[rev-vdW-DF2//r2SCAN+rVV10] bare TiN(100) surface, reaction Ru(tmm)(CO)3 → Ru(tmm)(CO)2* + CO* (Ru(tmm)(CO)3 = tricarbonyl(trimethylenemethane)ruthenium) at a full inhibitor layer of diethyl sulfide (bound by Et2S → C2H5S* + C2H5*; 2.2 per nm²), A = 1.78 nm² per cell (remark: not checked against measurements; a higher saddle may lie on the way; an unconfirmed saddle; its electronic state is in doubt; other bonds change too): activation barrier (from the adsorbed state) = 2.06 eV
[rev-vdW-DF2//r2SCAN+rVV10] SiO2(101) (α-cristobalite, NH2 coverage 4.9 nm⁻²), reaction N-H* + MoOCl4 → N-MoOCl3* + HCl, A = 1.63 nm² per cell (remark: r2SCAN+rVV10 missed its lab check on barriers; the slab has a lower form; the surface is metastable, as it has a lower form): activation barrier (from the adsorbed state) = 0.70 eV, transition-state energy (relative to the separated reactants) = -0.38 eV